DFT results

With r²SCAN+rVV10, at 0 K, by one route, we obtain for barium zinc fluoride (BaZnF4) (space group Cmc2_1, No. 36) a spontaneous polarisation of 9.2 μC/cm². Experiment gives it a spontaneous polarisation of 9.7 μC/cm².